{"formula": "H2P2ZrO6", "sg": "P-3m1", "case": "sheet, 2 layers", "xc": "DFT (PBEsol)", "electron affinity [eV]": 2.43}
{"formula": "Hg3S2Te", "sg": "No. 156", "case": "Mn_Hg (next to 3 S and 1 Te), site fraction 1/12", "xc": "DFT (PBE)", "remark": "doubtful: the moment doesn't fit the electron count, so bands are partly filled on this k-mesh", "net spin moment of the cell [μB]": 4.889, "largest spin moment on one atom [μB]": 4.064}
{"formula": "Ba2HfO12Sc4Zr", "sg": "No. 6", "xc": "DFT (PBEsol)", "formation energy [eV per atom]": -3.40}
{"formula": "BNi5Si2Ti", "sg": "No. 38", "xc": "DFT (PBE)", "density of states within about 0.4 eV of the Fermi level [states/eV per atom]": 0.603}